- NbFeIrAl (space group #216), (110) face, 6.4 Å thick: r2SCAN meta-GGA ⟨dNN⟩ 2.586 angstrom, z_max − z_min of the slab's atomic positions 4.441 angstrom, minimum interatomic distance 2.551 angstrom
- BaY2Ag3 (space group #123): OFR2 (remark: doubtful: it includes the strain energy of another functional's geometry) formation energy from the elements -0.3 eV/atom
- Li2BaGeO4 (space group #121), (100) face, 13.4 Å thick: BEEF-vdW (remark: doubtful: it includes the strain energy of another functional's geometry) surface formation energy 0.8 J/m²
- Ge7S2Se2Te3 (space group #8), neutral Se vacancy defect (site 2 of 2), cell size N_atoms = 56: HSE06 hybrid DFT calculated largest Eg near the Fermi energy 0.221 eV, calculated occupied-unoccupied gap 0.138 eV
- Ag6InSb (space group #25), neutral Ag vacancy defect (site 2 of 4), 32-atom supercell, elemental reference states: DFT (PBEsol) formation energy E_f 0.4 eV
- Cu2SiSe3 (space group #44), (100) face, 11.7 Å thick: HSE06 hybrid DFT electron affinity 4.7 eV
- Sr4Ir2NiPtGa8 (space group #8): DFT-LDA calculated band gap 0.0 eV
- AgCu2, (11-20) film, about 8 Å thick ({211} on the underlying cubic axes): DFT (PBEsol) lattice parameter a 6.497 angstrom, lattice parameter b 7.951 angstrom, ⟨dNN⟩ 2.530 angstrom, thickness t measured between outermost atomic centres 7.551 angstrom
- Sc2SiSe (space group #63), (110) face, 7.6 Å thick: DFT (PBEsol) surface formation energy 1.6 J/m²
- HfZrCGe (space group #187), neutral C vacancy defect, 32-atom supercell, elemental reference states: TM (remark: doubtful: it includes the strain energy of another functional's geometry) formation energy E_f 3.3 eV
- CdHg2STe2 (space group Cmc21), (100) surface, 13.3 Å film: rVV10 IP 5.3 eV
- CaO4Cl2 (space group Ccce), sheet, 2 layers: DFT-LDA electron affinity 2.0 eV
- Mg2Sc4SnSi3 (space group Amm2): DFT (PBEsol) formation energy from the elements -0.7 eV/atom
- Ti8SiC3 (space group #166), Zr dopant on a Ti site (3-fold site), 1 in every 16 substituted: r2SCAN meta-GGA lattice parameter a 6.205 angstrom, unit-cell edge length c 16.22 angstrom, average distance from the impurity site to the 3 nearest atoms 2.314 angstrom, atomic volume change ΔΩ/Ω0 1.413 %
- TiTa2Nb3C3 (space group #146), neutral N interstitial defect, 36-atom supercell, elemental reference states: PET-MAD-S 1.6 (machine-learned potential) formation energy E_f -2.6 eV
- GeCu2O4 (space group #70), Ta dopant on a Ge site, 1 in every 4 substituted: DFT (PBEsol) (remark: not the ground state) electronic density of states near the Fermi level (within about 0.4 eV) 0.281 states/eV per atom, spin polarization near EF -49.36 %, total magnetization of the cell 6.923 μ_B, highest spin magnetic moment among all atomic sites 0.541 μ_B
- MgSc5Ir4 (space group P4/mmm), (110) surface, 8.9 Å film: DFT (PBEsol) surface formation energy 1.7 J/m²
- VNi (space group #129): WC electronic density of states near the Fermi level (within about 0.2 eV) 0.850 states/eV per atom, average Fermi velocity 2.841 10⁵ m/s
- CsCuS (space group #63), (100) face, 10.5 Å thick: WC IP 2.3 eV
- Ru2Co2CuAl5 (space group #123), (110) face, 4.2 Å thick: HSE06 hybrid DFT (remark: doubtful: it includes the strain energy of another functional's geometry) surface formation energy 1.9 J/m²
- BaSr2O (space group #227), neutral O self-interstitial, cell size N_atoms = 32: r2SCAN meta-GGA largest host-atom relaxation distance 0.428 angstrom
- Li3NdBi2 (space group #164), (11-20) face, 4.7 Å thick: MACE-MPA-0 (machine-learned potential) surface formation energy 0.6 J/m²
- Ti4MoRu3 (space group #123): HSE12s electronic density of states near the Fermi level (within about 0.4 eV) 0.468 states/eV per atom
- RaAg2SiSe4 (space group #23): PET-MAD-S 1.6 (machine-learned potential) (remark: doubtful: it relaxed to a cell whose proportions differ from the given one's by over 8%) compression modulus 43 GPa
- tantalum disilicide (space group #153), neutral C interstitial defect, cell size N_atoms = 27: optB88-vdW electronic density of states near the Fermi level (within about 0.4 eV) 0.286 states/eV per atom
- SrAgCrTe3 (space group #11), (010) face, 4.2 Å thick: PBEsol+DMFT calculated band gap 0.0 eV
- InGa4Sb5 (space group #44): HSE06 hybrid DFT lattice parameter a 4.395 angstrom, lattice parameter b 21.99 angstrom, unit-cell edge length c 6.215 angstrom, density ρ 5.543 g/cm³, ⟨dNN⟩ 2.672 angstrom, minimum interatomic distance 2.657 angstrom
- V2GaC (space group #160), (11-20) face, 7.2 Å thick: DFT (PBEsol) ⟨dNN⟩ 2.111 angstrom, z_max − z_min of the slab's atomic positions 5.885 angstrom, minimum interatomic distance 1.890 angstrom
- SrRh2P2 (space group #139), neutral P self-interstitial, 25-atom supercell, elemental reference states: TPSS (remark: doubtful: it includes the strain energy of another functional's geometry) formation energy E_f 1.4 eV
- CsNa2CuS2 (space group #139), (100) face, 7.4 Å thick: r2SCAN meta-GGA (remark: doubtful: the cells may differ in a second way, such as a distortion that only some of them made, so their differences needn't come from the stated change) electron affinity 1.9 eV
- Y2Ir3Rh (space group R-3m), Au substituting for Rh, 1 in 4: r2SCAN meta-GGA electronic density of states near the Fermi level (within about 0.4 eV) 0.680 states/eV per atom
- LiMgBN2 (space group #119), (100) face, 7.6 Å thick: HSE06 hybrid DFT IP 5.5 eV